According to r2SCAN+rVV10, the (001) surface of TiS3 (P21/m) (ending in 2 S over Ti, from the bulk band edges) has an IP of 5.6 eV.
According to HSE06 hybrid DFT, the (001) surface of BaGeS3 (P21/c) (ending in BaS over S, from the bulk band edges) has an IP of 5.6 eV.
According to r2SCAN meta-GGA, a (001) slab of orthorhombic Sr2SiO4 (distrontium silicate) (Fddd, orthorhombic) (2 O termination above Sr2Si, from the bulk band edges) has an IP of 6.4 eV.
At the r2SCAN meta-GGA level, a (310) slab of orthorhombic MgCd2S3 (Cmc21, orthorhombic) (MgCd2S3 termination above MgCd2S3, from the bulk band edges) shows an IP of 6.6 eV.
According to HSE06 hybrid DFT, a (110) slab of tetragonal Ag2InGaS4 (I-4, tetragonal) (AgGaS2 termination above S, from the bulk band edges) has an IP of 6.5 eV.
At the r2SCAN meta-GGA level, a (310) slab of orthorhombic Cd2BeO3 (Cmc21, orthorhombic) (O termination above Cd, from the bulk band edges) shows an IP of 5.6 eV.
At the HSE06 hybrid DFT level, the (100) surface of Sr2Ga2S5 (Pbca) (ending in half a plane of Sr2S2 over Ga, S, S, Ga, S, Sr2S2, S, Ga, S, S, Ga, Sr2S2 and Ga, from the bulk band edges) shows an IP of 5.3 eV.
At the r2SCAN meta-GGA level, a (0001) slab of trigonal Ba2H3Br (P-3m1, trigonal) (a half layer of Br termination above Ba, from the bulk band edges) shows an IP of 5.0 eV.
At the r2SCAN meta-GGA level, the (10-11) surface of Ba3Mn2IrO9 (R-3m) (ending in half a plane of BaO over Ba, from the bulk band edges) shows an IP of 3.1 eV.
According to r2SCAN meta-GGA, a (010) slab of β-strontium hafnium sulfide (SrS termination above S, from the bulk band edges) has an IP of 4.4 eV.
According to r2SCAN meta-GGA, a (110) slab of clinopyroxene NaInGe2O6 (O termination above InO, from the bulk band edges) has an IP of 7.7 eV.
According to HSE06 hybrid DFT, a (010) slab of triclinic BiMnVO5 (P-1, triclinic) (O termination above V, from the bulk band edges) has an IP of 7.6 eV.